C7H5NO5Sr (No. 2) / r2SCAN+rVV10 / shear modulus G: 15.6 GPa / Young's modulus: 41.2 GPa / ν: 0.32 / theoretical density: 2.39 g cm⁻³ / bulk modulus: 33.5 GPa / universal anisotropy index (5G_V/G_R + K_V/K_R − 6): 3.9
Na2ReH9 (Pnma) / r²SCAN / E above hull: 0.0 meV per atom / E_coh: 2.83 eV atom⁻¹ / theoretical density: 3.65 g cm⁻³ / formation energy per atom including spin-orbit coupling: -0.268 eV atom⁻¹
ScFeNiSi2 (No. 119) / r²SCAN / V_zz at the Sc nucleus: -1.21 ×10²¹ V/m² / η of the EFG at Sc: 0.01 / size of the Sc NMR quadrupolar coupling C_Q: 6.45 MHz / max. NQR freq. (Sc): 1.38 MHz / V_zz at the Fe nucleus: 1.95 ×10²¹ V/m² / η of the EFG at Fe: 0.48
Ca(SCN)2·4H2O (P3221) / r2SCAN+rVV10 / electron DOS mass m_de: 0.81 m_0 / effective conduction band density of states (300 K): 1.8e+19 per cm³ / energy difference between the first and second conduction bands: 0.32 eV / hole mass: 19 m_0 / m_h* (DOS): 15 m_0 / effective valence band density of states (300 K): 1.5e+21 per cm³
Ca6Sb2ON (No. 225) / r²SCAN / Im ε_inter at ħω = 3 eV: 5.8 / Im ε_inter at ħω = 5 eV: 7.9
InCrF3 (No. 2) / HSE06 / computed minimum direct band gap: 2.11 eV
UBr2F2 (No. 12) / r2SCAN+rVV10 shifted to the HSE06 gap / n (E ∥ b, λ = 589 nm): 1.68 / refractive index n at 43° from [100] (λ = 589 nm): 1.75 / 589 nm refractive index for polarization 43° off the c-axis: 2.03
In5GaSn (No. 74) / r²SCAN / L* (CIELAB colour): 95 / a*: 0.00 / CIELAB yellow-blue coordinate b*: 0.00 / C*_ab: 0.00
Ca2Pt3AgGa4 (No. 115) / r²SCAN / R at λ = 450 nm: 59 % / R at λ = 550 nm: 66 % / R at λ = 633 nm: 70 % / R at λ = 650 nm: 71 %
Sr3Zn2Ga4 (No. 12) / r²SCAN / shortest Ga–Ga distance: 2.47 Å / closest Zn–Ga contact distance: 2.53 Å / closest Sr–Ga contact distance: 3.38 Å
KNpF6 (P-31c) / r2SCAN+U / magnetization: 0.15 T
Mg2NbN3 (No. 36) / r²SCAN / elastic stiffness C11: 226 GPa / elastic stiffness C12: 96.5 GPa / elastic stiffness C13: 97.1 GPa / elastic stiffness C22: 226 GPa / elastic stiffness C23: 112 GPa / elastic stiffness C33: 122 GPa
PtSiP (No. 61) / r²SCAN / VB1–VB2 splitting: 0.69 eV
CrFe5Ni6 (No. 12) / r²SCAN / m(Cr): -2.75 μ_B
Sc5Mg2Pd2Ag (No. 127) / r²SCAN / R at λ = 450 nm: 51 % / R at λ = 550 nm: 54 % / R at λ = 633 nm: 56 % / R at λ = 650 nm: 56 %
BaLaMg2Ru (No. 123) / r²SCAN / worst-axis ρ_0λ: 19.3 ×10⁻¹⁶ Ω m²
MgZrCu (No. 107) / r²SCAN / ⟨q_Bader⟩(Mg): 1.40 e / ⟨q_Bader⟩(Zr): 0.23 e / ⟨q_Bader⟩(Cu): -1.64 e
KBrF6 (R-3m) / r2SCAN shifted to the HSE06 gap / direct absorption edge (α = 1 μm⁻¹): 5.04 eV / computed offset of the absorption onset above the band gap: 0.03 eV / direct absorption edge (α = 10 μm⁻¹): 5.05 eV / direct absorption coefficient at 589 nm: 0.00 per μm / theoretical maximum power conversion efficiency of a 0.5 μm thick solar cell from direct absorption: 0.0 %
PbSnI4 (C2/m) / r2SCAN+rVV10 / closest Sn–I contact distance: 3.19 Å / closest Pb–I contact distance: 3.23 Å
RbKHfO3 (No. 15) / r²SCAN / electron DOS mass m_de: 0.47 m_0 / effective conduction band density of states (300 K): 8.1e+18 per cm³ / energy difference between the first and second conduction bands: 1.77 eV / hole mass: 3.6 m_0 / m_h* (DOS): 5.8 m_0 / effective valence band density of states (300 K): 3.5e+20 per cm³
Co8Pt3 (No. 12) / r²SCAN / occupation n_3d per Co atom: 7.7 / Co 3d-band center vs. E_F (occupied states): -2.77 eV / occupation n_5d per Pt atom: 9.0 / Pt 5d-band center vs. E_F (occupied states): -4.09 eV
C4H18N2O9P2Zn (No. 2) / r2SCAN+rVV10 / m_h* (2° from a): 38 m_0
TlPbPS4 (Pnma) / r2SCAN+rVV10 shifted to the HSE06 gap / long-wavelength index of refraction: 2.63 / high-frequency dielectric constant: 6.92 / 589 nm refractive index: 2.83 / long-wavelength Δn: 0.054 / double refraction for 589 nm light: 0.047 / Abbe number: 9.9
C6H16F4N2Si (P21) / r2SCAN+rVV10 / E above hull: 116 meV per atom / E_coh: 4.25 eV atom⁻¹ / theoretical density: 1.61 g cm⁻³
RbCeCl5 (No. 15) / r2SCAN+rVV10 shifted to the HSE06 gap / 589 nm refractive index for polarization 12° off the c-axis: 1.81 / n (E ∥ b, λ = 589 nm): 1.98 / refractive index n at 37° from [100] (λ = 589 nm): 1.98
Ag2CuAlTe4 (No. 82) / r2SCAN+rVV10 / elastic stiffness C16: 0.0 GPa
Ti3In5 (Pmmm) / r²SCAN / enthalpy of formation: -0.2 eV atom⁻¹
MgTi4Co5 (No. 123) / r²SCAN / magnetization: 0.28 T / spin polarization P at the Fermi energy: 52 %
Sc3Rh7P4 (No. 12) / r²SCAN / elastic stiffness C44: 83.4 GPa / elastic stiffness C55: 83.8 GPa / elastic stiffness C66: 105 GPa / elastic stiffness C15: -10.5 GPa / elastic stiffness C25: 7.9 GPa / elastic stiffness C35: 14.5 GPa
Rb2SrCd2O4 (No. 12) / r²SCAN / size of the Sr NMR quadrupolar coupling C_Q: 46.2 MHz / max. NQR freq. (Sr): 7.64 MHz / V_zz at the Cd nucleus: -20.7 ×10²¹ V/m² / η of the EFG at Cd: 0.39
Au(AsF6)2 (No. 2) / r2SCAN+rVV10 / maximum integrated spin magnetization within an atomic sphere: 0.61 μ_B
GaTiSbO6 (No. 102) / r2SCAN shifted to the HSE06 gap / index of refraction at 589 nm for light polarized perpendicular to the c-axis: 2.10 / refractive index at 589 nm for light polarized along c: 2.24